Simulation summary

* monoclinic VCsBr₆ [C2/m, no. 12]: PBEsol lowest optical phonon at the zone centre (negative if imaginary) 25.80 cm⁻¹
* Ru2Ni2GeSi [P4mm]: MACE-MPA-0 (machine-learned potential) lowest optical phonon at the zone centre (negative if imaginary) 104.9 cm⁻¹
* orthorhombic NiZr₃O [Cmcm, no. 63]: r2SCAN lowest optical phonon at the zone centre (negative if imaginary) 88.75 cm⁻¹
* Ge3S4Te2 [P3m1]: rVV10 lowest optical phonon at the zone centre (negative if imaginary) 15.19 cm⁻¹
* NaLiAu2Pb2Te4 [P2], -1% uniaxial strain along [100]: PBEsol lowest optical phonon at the zone centre (negative if imaginary) 26.63 cm⁻¹
* rhombohedral SnPbSSe [R3m, no. 160], P = 3 GPa: r2SCAN lowest optical phonon at the zone centre (negative if imaginary) 43.34 cm⁻¹
* cubic InCd₂Ca [Fm3̄m, no. 225]: PET-OMAD-S (machine-learned potential) lowest optical phonon at the zone centre (negative if imaginary) 90.01 cm⁻¹
* monoclinic ordered Hf₀.₇₅Ti₀.₂₅O₂ [C2/m, no. 12], same cell size and shape as Hf₃ZrO₈: PBEsol lowest optical phonon at the zone centre (negative if imaginary) -106.0 cm⁻¹
* PbSe [P4/nmm]: LDA lowest optical phonon at the zone centre (negative if imaginary) 47.93 cm⁻¹
* tetragonal Zn₂ZrCd [P4/mmm, no. 123]: SOGGA lowest optical phonon at the zone centre (negative if imaginary) 97.26 cm⁻¹
* tetragonal Tl₂CaSiSe₄ [I4̄2m, no. 121]: PET-OMat-S (machine-learned potential) lowest optical phonon at the zone centre (negative if imaginary) 22.17 cm⁻¹
* Ge4S3Te [R3m]: PBEsol lowest optical phonon at the zone centre (negative if imaginary) 43.82 cm⁻¹
* rhombohedral CdHg₄SeTe₄ [R3m, no. 160], same cell size and shape as Hg₄ZnSeTe₄: r2SCAN lowest optical phonon at the zone centre (negative if imaginary) 13.19 cm⁻¹
* trigonal SrGe₂Se₃ [P3̄m1, no. 164]: r2SCAN lowest optical phonon at the zone centre (negative if imaginary) -79.52 cm⁻¹
* YScIn2N4 [P4/mmm], +3.6% biaxial strain in the (001) plane: PET-OMAD-S (machine-learned potential) lowest optical phonon at the zone centre (negative if imaginary) -180.9 cm⁻¹
* trigonal TiTa₂Si₃C₆ [P3m1, no. 156], shear strain of +3.6% between the [0001] and [112̄0] directions: MACE-MPA-0 (machine-learned potential) lowest optical phonon at the zone centre (negative if imaginary) 48.04 cm⁻¹